Calculated properties

bare ruthenium(0001), inhibitor layer of N,N-dimethylaniline (bound by PhNMe2 → C8H10N* + ½ H2), 1.57 nm² surface unit cell; rev-vdW-DF2//r2SCAN+rVV10 (remark: r2SCAN+rVV10 missed its lab check on layers' densities and losses); incremental reaction energy per molecule from 0 to 0.6 molecules per nm² -2.94 eV; incremental reaction energy per molecule from 0.6 to 1.3 molecules per nm² -2.43 eV; incremental reaction energy per molecule from 1.3 to 1.9 molecules per nm² -1.46 eV; incremental reaction energy per molecule from 1.9 to 2.5 molecules per nm² 0.85 eV
In single atom on defective free-standing 1H-MoSe₂ monolayer with a four-atom vacancy (1 Mo + 3 neighbouring Se) cut from the upper side, TS for passing through the sheet; r2SCAN+rVV10; energy penalty for distorting the sheet 1.77 eV
wurtzite AlN with B on 12.5% of the cation sites and Y on 12.5% of the cation sites, stress-free, one quasi-random Al36B6Y6N48 cell, single domain; LDA (remark: not checked against measurements); stress-form piezoelectric constant (e33) 2.02 C m⁻²; stress-form piezoelectric constant (e31) -0.62 C m⁻²; stress-form piezoelectric constant (e15) -0.44 C m⁻²; clamped-film piezoelectric coefficient e31,f -1.56 C m⁻²
amorphous Si₂N₂O with surface coverages of 1.7 nm⁻² for NH₂, 3.4 nm⁻² for OH and 3.4 nm⁻² for NH, reaction N-H* + MoCl5 → N-MoCl4* + HCl at a full inhibitor layer of (dimethylamino)trimethylsilane (bound by SiMe3(NMe2) + H* → SiC3H9* + C2H7N; 2.5 per nm²), less one molecule per cell,, 1.18 nm² surface unit cell; r2SCAN+rVV10 (remark: one patch of a glass that a learned potential made; the slab has a lower form); length of the reacting Mo–N bond in the transition-state structure 2.08 Å; length of the reacting N–H bond in the transition-state structure 1.28 Å; length of the reacting Mo–Cl bond in the transition-state structure 3.88 Å; length of the reacting H–Cl bond in the transition-state structure 1.57 Å
monoclinic hafnia, Si incorporated on the Hf sublattice adjacent to N incorporated on the O sublattice (SiHf–NO), charge 0, spin 1/2, on the O site with 4 Hf at a mean 2.20 Å, about C1 symmetry, nucleus: O with 3 Hf at 2.06 to 2.15 Å, 2.39 Å from the atom with the most spin; r2SCAN on HSE06 geometries (remark: this charge is never the stable one; in a test radical the isotropic part was over 25% off the all-electron value); isotropic hyperfine interaction with the oxygen-17 nucleus -57.0 MHz; electron–nuclear dipolar coupling constant T for ¹⁷O (A∥ = A_iso + 2T) -26.6 MHz
a-In–Ga–Zn–O with cation ratio In:Ga:Zn = 3:2:1, O atom (neighbours Ga at 1.87 Å (which has 4 O), Ga at 1.92 Å (4 O), Ga at 1.92 Å (4 O); 2.65 Å from the defect) at an O vacancy holding one H (charge +1; as H on metal; the missing O was bonded to 2 In and 2 Ga; nearest metals Ga at 2.1 Å, In at 2.2 Å, In at 2.2 Å, Ga at 2.4 Å and In at 3.5 Å); LAK on r2SCAN geometries (remark: such values missed their lab check; a learned potential made the glass); electric quadrupole coupling constant C_Q of the O-17 nucleus 4.60 MHz; EFG asymmetry parameter η 0.10
Ru(acac)2(CO)2 adsorbed on Al-terminated RuAl(100), acac: acetylacetonate; optB88-vdW//rev-vdW-DF2 (remark: the same calculation in rev-vdW-DF2 missed its lab check); chemisorption or physisorption energy (negative if bound) -4.27 eV; energy of formation from Ru(s), CH₄(g), H₂O(g) and H₂(g) 9.51 eV
amorphous In-Ga-Zn oxide (In:Ga:Zn = 3:1:2), O atom (bonded to 1 Ga and 2 Zn; 2.77 Å from the defect) at an O vacancy holding one H (charge +1; as H on metal; the missing O was bonded to 2 In and 2 Zn; nearest metals Zn at 1.9 Å, In at 2.1 Å, In at 2.9 Å, Zn at 3.1 Å and Ga at 3.1 Å); r2SCAN (remark: not checked against measurements; a learned potential made the glass; without the cell's charged background, about 0.2 eV higher per unit of positive charge; with the core hole its sign may differ); initial-state O 1s core-level shift (CLS) from the mean O binding energy in the defect-free film 0.30 eV; change in the atom's initial-state O 1s binding energy on introducing the defect -0.04 eV
interstitial F in the subsurface of Ni/Si-terminated NiSi(111), axes b < a < c, 1.3 F atoms/nm², most stable site 2.15 to 4.3 Å deep; BEEF-vdW on rescaled rev-vdW-DF2 geometries (remark: the same calculation in rev-vdW-DF2 missed its lab check on pure metals; a host atom moved far off its site); energy of absorption per F atom from HF gas, releasing ½ H₂ gas (negative for exothermic uptake) 2.41 eV; E_rel with respect to F_ads 4.20 eV
M-phase (P21/c) ZrO₂ (010) film with 6 layers of metal ions and vacuum on both sides, +1.5% equibiaxial strain, adsorbate-free; r2SCAN+rVV10 (remark: not checked against measurements); cation layer 1–2 spacing (surface layer = 1, avg. of both sides) 2.379 Å; cation layer 2–3 spacing (surface layer = 1, avg. of both sides) 2.641 Å; cation layer 3–4 spacing (surface layer = 1, avg. of both sides) 2.567 Å
V2AlC (P63/mmc), interstitial H, most stable site, H taken from H2 gas; r2SCAN+rVV10 on rescaled r2SCAN geometries (remark: not checked against measurements); solution energy E_sol excluding zero-point energy 0.24 eV; solution energy with zero-point vibrational energy (ZPVE) evaluated at the r2SCAN level 0.27 eV
gaseous Al(CH3N(CH3)NH)Cl2; ωB97X-D3(BJ); dipole moment 4.97 D